* InGaZnO4 in the amorphous state, In atom (bonded to 5 O; 3.60 Å from the defect) at an O vacancy holding two H (charge +2; as one H on metal and a hydroxyl; the missing O was bonded to 1 In and 2 Ga; nearest metals Ga at 1.9 Å, Ga at 2.1 Å, In at 2.3 Å, Zn at 2.9 Å and Zn at 3.1 Å): DFT-r2SCAN (remark: such values missed their lab check, which had only other elements; a learned potential made the glass; includes a lasting rearrangement of the glass) ¹¹⁵In quadrupolar coupling constant C_Q -111 MHz, electric-field-gradient (EFG) asymmetry η 0.80
* amorphous In-Ga-Zn oxide (In:Ga:Zn = 10:1:1), In atom (bonded to 6 O; 3.22 Å from the defect) at interstitial H (charge -1; as a hydroxyl; nearest metals In at 2.6 Å, Ga at 2.6 Å, Ga at 2.8 Å, In at 2.8 Å and In at 3.1 Å): LAK on r2SCAN geometries (remark: such values missed their lab check, which had only other elements; a learned potential made the glass; it may ionize in a larger cell; metals trap two of the electrons, and in HSE06 such forms are almost never as stable as charge +1; includes a lasting rearrangement of the glass) ¹¹⁵In quadrupolar coupling constant C_Q -234 MHz